Within PBEsol+U, tetragonal ZnZrO3 (#140) is found to have a calculated minimum vertical band gap of 0.656 eV.